BiAgRb$_{2}$ (space group Cmcm) by PBEsol → theoretical energy band gap 0.78 eV
ordered TiSi$_{0.5}$Ge$_{0.5}$O$_{4}$ (space group I-4m2) by SevenNet-0 (machine-learned potential) → stiffness matrix element C44 40.05 GPa, Poisson's ratio (Voigt–Reuss–Hill average) 0.369, polycrystalline longitudinal sound velocity 8.540 km/s, transverse elastic wave velocity in the polycrystal 3.886 km/s, θ$_{D}$ from the mean sound velocity 597.1 K
K4SSe (space group P4/mmm) by PBEsol → V/N 34.4 A^3/atom
ordered YIn$_{1.5}$Ga$_{1.5}$N$_{4}$ (space group P3m1), lattice parameters set to Sc$_{2}$In$_{3}$Ga$_{3}$N$_{8}$ values by SCAN → theoretical energy band gap 1.08 eV
Ga2At3 (space group I41/amd), -1.5% biaxial strain in the (110) plane by LDA → elastic strain energy 1.729 meV atom⁻¹, average of the two in-plane principal stresses (tension taken as positive) -0.554 GPa
CuAu$_{2}$SbS$_{4}$ (space group I-42m) by r²SCAN+SOC → V/N 22.0 A^3/atom
MgCa$_{3}$C$_{4}$N$_{8}$ (space group R-3m) by PBEsol → stiffness matrix element C33 236.5 GPa, stiffness matrix element C44 6.75 GPa, maximum phonon frequency at Γ (simulation cell) 2102 1/cm, alloy formation enthalpy from the R-3m parent compounds MgCN$_{2}$ and CaCN$_{2}$ 17.96 meV atom⁻¹, Poisson's ratio (Voigt–Reuss–Hill average) 0.376
CuCrTa$_{2}$ (space group Fm-3m) by LDA → wavenumber of the lowest-lying optical phonon at the Brillouin zone centre (negative if imaginary) 146.4 1/cm
Mn$_{2}$CaP$_{2}$ (space group P-3m1), uniaxially strained by +0.75% along [0001] by PBEsol → total magnetic moment per atom 0.67 Bohr magnetons per atom
AlPd$_{5}$ (space group C2/m) by optB86b-vdW → theoretical energy band gap 0.00 eV
ScSe (space group P63/mmc) by r2SCAN → formation energy per atom -1.85 eV/atom
TaWMoC3 (space group R3) by PBEsol → electronic density of states near the Fermi level (within about 0.2 eV) 0.456 states/eV per atom, Voigt–Reuss–Hill shear modulus 223.0 GPa, E$_{VRH}$ 554.7 GPa, stiffness matrix element C11 608.3 GPa, stiffness matrix element C12 238.7 GPa, stiffness matrix element C13 175.2 GPa